First-principles data

Within r2SCAN+U, the (100) surface of LiNiVO4 [P4122] is found to have a surface formation energy of 1.03 J m-2.